{"compound": "MgPd3Au3", "space_group": "P63/m", "system": "(10-11) surface plane, film 7.6 angstroms in thickness", "method": "GGA-PBEsol", "vacuum work function [eV]": 4.59}
{"compound": "NbPd3", "space_group": "P63/mmc", "method": "PET-OMat-S (machine-learned potential)", "heat of formation [eV/atom]": -0.40}
{"compound": "Sc3Pt2Al", "space_group": "Immm", "method": "GAM", "DOS near E_F (about ±0.4 eV) [states/eV per atom]": 0.650}
{"compound": "NbS3-I", "system": "Zr at the Nb position (site 1 of 2), sublattice concentration 1/8", "method": "N12", "remark": "doubtful: it includes the strain energy of another functional's geometry", "substitutional energy [eV]": -1.17}
{"compound": "Cr2AlC MAX phase", "space_group": "P63/mmc", "system": "Ir substituting for Al, 1 in 8", "method": "optB88-vdW", "DOS near E_F (about ±0.4 eV) [states/eV per atom]": 0.945, "spin polarization near the Fermi level [%]": 0.01, "total magnetization of the cell [Bohr magnetons]": 0.285, "maximum site-projected spin moment [Bohr magnetons]": 0.055}
{"compound": "AuBi2F12", "space_group": "P-1", "system": "freestanding sheet, number of layers: 1", "method": "HSE06+D3(BJ)", "calculated bandgap energy [eV]": 0.00}
{"compound": "ScIn", "space_group": "P4/mmm", "system": "Hf at the Sc position, sublattice concentration 1/16", "method": "MS-B86bl", "DOS near E_F (about ±0.4 eV) [states/eV per atom]": 0.836}
{"compound": "Zr2Zn3", "space_group": "P4/mbm", "system": "(100) surface plane, film 9.7 angstroms in thickness", "method": "r²SCAN", "avg. NN distance r_NN [angstrom]": 2.619, "film thickness (nucleus to nucleus) [angstrom]": 8.509, "min. internuclear distance [angstrom]": 2.460}